Simulation summary

elementary step SiH2OC(CF3)(CHC(CF3)(O))* → SiH2* + hfac* over Rh(100), hfac: hexafluoroacetylacetonate by rev-vdW-DF2 (remark: the saddle is mainly another motion than the bond's breaking; a reactant or product has no intact minimum; further bonds break past the saddle) => r(O···Si) of the scissile bond in the transition structure 1.78 Å, magnitude of the imaginary frequency at the transition state in the rigid-slab approximation 67 cm-1, total net Bader charge of the adsorbed species in the TS geometry -0.46 e, ZPE correction to E_a,fwd -0.03 eV